DFT results

According to PBEsol on r2SCAN geometries, the (111) intrinsic SF in a zincblende CdTe₀.₈₃₃Se₀.₁₆₇ mixed crystal with randomly distributed alloy atoms (no segregation) (remark: the same calculation in r2SCAN missed its lab check) has a fault energy per unit area of 10.1 mJ/m².
According to r2SCAN meta-GGA, an O atom (bonded to 3 In and 1 Ga; 2.94 Å from the defect) at interstitial H (charge +1; as a hydroxyl; nearest metals In at 2.6 Å, In at 2.7 Å, In at 2.8 Å, In at 2.9 Å and In at 3.0 Å) in non-crystalline In-Ga oxide of metal composition In:Ga = 3:1 (remark: such values missed their lab check; a learned potential made the glass; includes a lasting rearrangement of the glass) has a ¹⁷O QCC (C_Q) of 2.46 MHz and a quadrupole asymmetry parameter η of 0.40.
At the r2SCAN molecular dynamics level, the recoil ejection of Cu from the surface of (111)-oriented copper with 13.7 × 10¹⁴ hydrogen atoms/cm² added to its bare surface (kick along the outward normal to the Cu atom, which has 9 Cu-Cu and 3 Cu-H bonds to the surface and lies 0.79 Å below the highest atom, 0.66 nm² cell at 0 K) (remark: not checked against measurements) shows an est. post-escape outward K.E. of Cu (recoil energy 5.653 eV) of 0.16 eV and an est. post-escape outward K.E. of Cu (recoil energy 7.633 eV) of 2.24 eV.
At the HSE06 on r2SCAN geometries level, a Zn atom (neighbours O at 1.98, 1.98, 2.02 and 2.05 Å; nearest metal Ga at 2.98 Å; 2.67 Å from the defect) at an O vacancy (charge +2; the missing O was bonded to 1 In, 1 Ga and 1 Zn; nearest metals Ga at 2.3 Å, In at 2.5 Å, Zn at 2.7 Å, Ga at 2.7 Å and Ga at 3.2 Å) in am-InGaZnO₄ (remark: such values missed their lab check; a learned potential made the glass) shows a nuclear quadrupole coupling constant C_Q of ⁶⁷Zn of 48.6 MHz and a quadrupole asymmetry parameter η of 0.16.
At the HSE06 on r2SCAN geometries level, bismuth-doped 3C-SiC (F-43m) with [Bi_C] = 7.6×10²⁰ cm⁻³ (1.56% of that sublattice) (non-SOC calculation, ordered array of neutral impurities, host at its undoped r2SCAN lattice constants) (remark: not checked against measurements; the valence band edge is ill-defined) shows a doping-induced shift of the lowest sublevel of the split valence band edge of -0.161 eV, a spectral weight of the lowest sublevel of the split valence band edge of 72 %, a doping-induced shift of the second-lowest VBM-derived level of 0.590 eV and a spectral weight of the second-lowest VBM-derived level of 24 %.
According to ωB97M-V//r2SCAN+rVV10 with a CCSD(T) cluster correction, the reaction Cl* + SiH3Cl → H* + SiH2Cl2 on Si(100)-(2×1) with Cl-Si-Si-Cl surface dimers (one Cl per dimer atom) (lateral cell area: 1.18 nm²) (remark: r2SCAN+rVV10 missed its lab check on barriers) has a transition-state level, with the zero of energy at the separated reactants of 1.41 eV.
At the optB88-vdW//r2SCAN+rVV10 level, tricarbonyl(trimethylenemethane)ruthenium adsorbed on a full inhibitor layer of acetylacetone (enol) (bound by Hacac → C5H7O2* + ½ H2; 2.5 per nm²), less one molecule per cell, on pristine Ru(0001) (lateral cell area: 1.57 nm²) (remark: not checked against measurements; it binds more strongly between the inhibitors) shows an E_ads of the molecule (negative = bound) of -0.85 eV.
At the HSE06 on r2SCAN geometries level, an O atom (neighbours Ga at 1.86 Å (which has 4 O), Ga at 1.89 Å (4 O), Zn at 1.96 Å (4 O); 3.16 Å from the defect) at an O vacancy (charge +2; the missing O was bonded to 2 Ga and 1 Zn; nearest metals Zn at 2.7 Å, Ga at 2.7 Å, Ga at 3.1 Å, Zn at 3.7 Å and Ga at 3.8 Å) in non-crystalline Ga-Zn oxide of metal composition Ga:Zn = 1:1 (remark: such values missed their lab check; a learned potential made the glass; the sign means little, as η is near 1) shows a ¹⁷O QCC (C_Q) of 6.43 MHz and a quadrupole asymmetry parameter η of 0.92.